HSE06 hybrid DFT gives tetragonal TaNb<sub>2</sub>W<sub>3</sub>(1 1 0) (space group P4/mmm, no. 123) (thickness t = 9.1 Å) a work function of 4.81 eV.
r2SCAN meta-GGA gives the (001) surface of CaO2 (space group Immm) (13.7 Å film) an electron affinity of 1.75 eV.
r2SCAN meta-GGA gives orthorhombic BaPd<sub>3</sub>Ge (space group Imma, no. 74) a lattice constant a of 5.770 Å, a lattice constant b of 9.382 Å and a lattice constant c of 8.050 Å.
r²SCAN-L gives a neutral Pt vacancy in Pt2Pd (space group I4/mmm) (27-atom cell, Pd-rich) (remark: doubtful: it includes the strain energy of another functional's geometry) a formation energy of 0.69 eV.
rVV10 predicts that a 2D sheet of monoclinic Pt<sub>3</sub>TiTeSe<sub>7</sub> (space group Cm, no. 8) (1 monolayer) (remark: doubtful) has an electron affinity of 5.19 eV.
HSEsol predicts that a (11-20)-oriented slab of Rb<sub>4</sub>BeP<sub>2</sub> (thickness: approx. 9 Å, indexing: ordered cell, substitution: Cd for outermost Be) has a calculated band gap of 0.87 eV.
MACE-MPA-0 (machine-learned potential) predicts that an In<sub>Pd</sub> center in tetragonal TiPd<sub>2</sub> (space group I4/mmm, no. 139) (1 of 18 replaced) has a substitution energy of 0.25 eV.
GGA-PBEsol predicts that a Zr<sub>Ti</sub> center in tetragonal TiWRu<sub>3</sub>Co<sub>3</sub> (space group P-4m2, no. 115) (1 of 4 replaced) has a substitution energy of 0.39 eV.
r2SCAN meta-GGA gives a Bi<sub>Te</sub> center (next to 3 Ba, 2 Ca and 1 Sr) in monoclinic Ba<sub>2</sub>SrCaTe<sub>4</sub> (space group P2/m, no. 10) (1 of 16 replaced) a substitution energy of 2.82 eV.
SevenNet-0 (machine-learned potential) predicts that monoclinic Co<sub>3</sub>SiGe<sub>3</sub> (space group Cm, no. 8) has a bulk modulus of 132 GPa.
DFT-LDA gives a Bi<sub>Te</sub> center (site 4 of 4) in monoclinic Ge<sub>8</sub>SSe<sub>3</sub>Te<sub>4</sub> (space group Pm, no. 6) (1 of 8 replaced) a calculated widest gap near the Fermi level of 0.339 eV and a calculated gap between filled and empty levels of 0.000 eV.
MS-B86bl predicts that the (001) surface of Zn2ZrGe2 (space group Cmcm) (7.6 Å film) has a work function of 4.43 eV.
r²SCAN-L predicts that monoclinic Mo<sub>4</sub>WAl (space group C2/m, no. 12) has a density of states within about 0.4 eV of the Fermi level of 0.583 states/eV per atom.
rVV10 gives trigonal PbZnTe<sub>2</sub> (space group P3m1, no. 156) a formation energy of -0.23 eV per atom.
r²SCAN+D3(BJ) gives a V<sub>Sb</sub><sup>0</sup> center in monoclinic BaZnBiSb (space group C2/m, no. 12) (32 atoms per supercell) a density of states within about 0.4 eV of the Fermi level of 0.238 states/eV per atom.
DFT-LDA predicts that orthorhombic Sc<sub>2</sub>PtNiZn<sub>4</sub> (space group Amm2, no. 38) (remark: doubtful: it includes the strain energy of another functional's geometry) has a formation energy of -0.53 eV per atom.
r2SCAN meta-GGA predicts that an Y<sub>Sc</sub><sup>0</sup> center (site 2 of 2) in cubic YSc<sub>7</sub>N<sub>8</sub> (space group Fm-3m, no. 225) (32 atoms per supercell) has a mean outward shift of the defect site's first shell of neighbours of 0.056 Å and a largest shift of a host atom of 0.062 Å.
r2SCAN meta-GGA gives a Te<sub>Br</sub> center (23-fold site) in hexagonal Sr<sub>7</sub>H<sub>12</sub>Br<sub>2</sub> (space group P-6, no. 174) (1 of 4 replaced) a net spin moment of the cell of 1 μB and a largest spin moment on one atom of 0.432 μB.
AM05 predicts that monoclinic Sr<sub>2</sub>SiGeF<sub>2</sub> (space group Cm, no. 8) (remark: doubtful: it includes the strain energy of another functional's geometry) has an energy of mixing from SrGeF and SrSiF in the R-3m structure of 6.067 meV/atom.
GGA-PBEsol predicts that an Y<sub>Al</sub><sup>0</sup> center (site 2 of 2) in tetragonal Y<sub>5</sub>ScAl<sub>4</sub> (space group P4/mmm, no. 123) (40 atoms per supercell) has a density of states within about 0.4 eV of the Fermi level of 0.770 states/eV per atom.
DFT-LDA predicts that Al substituting for Ti in Ti2Ag (space group I4/mmm) (1 in 18) has a density of states within about 0.4 eV of the Fermi level of 0.775 states/eV per atom.
r2SCAN meta-GGA predicts that a Sn<sub>Ag</sub><sup>0</sup> center in cubic LaAg<sub>4</sub>Sn (space group F-43m, no. 216) (24 atoms per supercell) has a density of states within about 0.4 eV of the Fermi level of 0.468 states/eV per atom.
r²SCAN+D3(BJ)-ATM gives monoclinic Sr<sub>2</sub>Ga<sub>2</sub>Ge(0 0 1) (space group C2/m, no. 12) (thickness t = 10.5 Å) a density of states within about 0.2 eV of the Fermi level of 0.404 states/eV per atom.
OFR2 gives hexagonal LaPd<sub>2</sub>Ga(10-10) (space group P6<sub>3</sub>/mmc, no. 194) (thickness t = 11.4 Å) (remark: doubtful: it includes the strain energy of another functional's geometry) a surface energy of 1.48 J/m².